Simulation summary

Compound  System  Functional  Remark  Ru-O distance in the transition state (breaking bond) [Å]  Net Bader charge on the adsorbate in the transition state [e]  Zero-point correction to the forward barrier [eV]
surface reaction Ru(hfac)(CO)(ads) → Ru(CO)(ads) + hfac(ads) on Ru(0001)  hfac: hexafluoroacetylacetonate  rev-vdW-DF2  the saddle has no imaginary mode on a rigid slab  2.64  -1.38  -0.01